DFT results

Ge₇C (Cm) | GFN1-xTB (tight binding) (remark: without LO-TO splitting) | top optical phonon: 392 cm⁻¹
SrCaSc₂N₂O₂ (Pm) | HSE06 | mean electron mass: 0.47 electron masses
Y₂Sc₆O (Fm3̄m) | HLE17 | calculated band gap: 0.0 eV
NaBeSb (P4/nmm) | HSE06 | lowest optical phonon at the zone centre (negative if imaginary): 27.13 cm⁻¹
zincblende titanium nitride | LDA | longitudinal speed of sound in a polycrystal: 8.793 km/s | transverse speed of sound in a polycrystal: 4.426 km/s | elastic Debye temperature: 654.1 K [experiment: TiN (B1, Fm-3m): Debye temperature 636 K (calorimetric, computed per mole of metal atoms, not per mole of all atoms, low-temperature specific heat); TiN (Fm-3m): longitudinal speed of sound 9.4 km/s (Brillouin scattering), transverse speed of sound 5.72 km/s (Brillouin scattering)]
InGaPAs (Pmm2) | r2SCAN | density: 4.988 g/cm³ | mean distance to the nearest neighbour: 2.457 Å | lattice constant a: 4.062 Å | lattice constant b: 4.089 Å | lattice constant c: 5.821 Å | mean distance from the Ga site to its 4 nearest neighbours: 2.437 Å
SrNiCu₂ (R3m) | MGGAC | density of states within about 0.2 eV of the Fermi level: 0.450 states/eV per atom | mean Fermi velocity: 5.498 10⁵ m/s
InAlSe₃ (R32) | PET-OMAD-S (machine-learned potential) | energy of formation: -0.6 eV per atom